Computed values

Al<sub>4</sub>Mo<sub>6</sub>Nb<sub>5</sub>Ta (space group No. 5), biaxially strained by -2.4% in the (001) plane by SevenNet-l3i5 (machine-learned potential) => strain energy per atom 22.54 meV per atom, avg. in-plane stress (+ = tension) -9.434 GPa
SiGe5 (space group I-4m2) by r²SCAN => lowest Γ-point phonon frequency excluding acoustic modes (imaginary reported as negative) 80.24 1/cm
FeNi<sub>2</sub>Pt (space group No. 25), +1.5% uniaxial deformation along [100] by PBEsol => N(E) within ~0.4 eV of E<sub>F</sub> 0.945 states/eV per atom, spin polarization around the Fermi energy -53.18 %, maximum local spin moment 3.039 μB, strain energy per atom 1.584 meV per atom, longitudinal stress in uniaxial tension (+) or compression (−) 3.009 GPa
O<sub>6</sub>Si<sub>2</sub>Zr (space group No. 21), keeping the GeSi<sub>2</sub>O<sub>6</sub> lattice by PBE0 => calculated minimum vertical band gap 7.094 eV